First-principles data

Q: What does r2SCAN give for tetragonal Zr2Ni2Sn in No. 127?
A: The ΔH_f is -0.6 eV per atom.